DFT results

According to r2SCAN+rVV10, FeCoAl2 (space group Pmma, #51) has a near-Fermi-level density of states (DOS, window half-width ≈ 0.4 eV) of 0.586 states/eV per atom, a degree of spin polarisation around E_F of -60.00 % and a maximum spin magnetic moment on a single atom of 0.834 μ_B.

According to HSE06, a neutral H interstitial in Ti4MoC4N (space group R-3m) (40-atom cell) has a near-Fermi-level density of states (DOS, window half-width ≈ 0.4 eV) of 0.208 states/eV per atom.

At the r²SCAN level, silicon replacing gallium in V4NiGaC2 (space group P-6m2, #187) (substitution level 1/4) shows a ΔE_sub of 0.09 eV.

At the HSE06 level, a neutral chromium monovacancy in NbMoCr4 (space group F-43m, #216) (24-atom supercell) shows a near-Fermi-level density of states (DOS, window half-width ≈ 0.4 eV) of 0.706 states/eV per atom.

According to PBEsol, a neutral O vacancy in PuO (space group R-3m) (28-atom cell) has an average outward movement of the atoms coordinating the defect site of 0.026 Å and a largest displacement of a host atom of 0.026 Å.

At the SG4 level, tungsten replacing molybdenum (next to 4 S and 2 Se) in Mo3VS4Se4 (space group Imm2, #44) (substitution level 1/6) shows a near-Fermi-level density of states (DOS, window half-width ≈ 0.4 eV) of 0.309 states/eV per atom.

According to HSE06, Ba3Fe2O5Te (space group P4/mmm, #123) (remark: not the ground state) has a maximum spin magnetic moment on a single atom of 4.058 μ_B.

According to r2SCAN+D3(BJ)-ATM, Cd substituting for Li in LiSr3TaO6 (space group R-3c) (1 in 4) has a total spin magnetic moment of the cell of 1 μ_B and a maximum spin magnetic moment on a single atom of 0.215 μ_B.

At the rSCAN level, Ca2In2S5 (space group P-3m1, #164) shows a calculated electronic band gap of 1.11 eV.

At the r2SCAN+SOC level, neutral selenium on the silver site in AgSn2TeSe3 (space group R-3m, #166) (28-atom supercell, elemental reference states) (remark: doubtful: it includes the strain energy of another functional's geometry) shows an E_f of 0.94 eV.

At the PBEsol level, cobalt replacing nickel in elpasolite Rb2NaNiF6 (substitution level 1/4) shows a near-Fermi-level density of states (DOS, window half-width ≈ 0.4 eV) of 0.318 states/eV per atom, a degree of spin polarisation around E_F of 29.62 %, a total spin magnetic moment of the cell of 6.952 μ_B and a maximum spin magnetic moment on a single atom of 3.060 μ_B.

According to HSE06, chlorine replacing tellurium (next to 3 Hg and 1 Mg) in MgHg2STe2 (space group Cm, #8) (substitution level 1/12) (remark: doubtful: it includes the strain energy of another functional's geometry) has a ΔE_sub of -0.20 eV.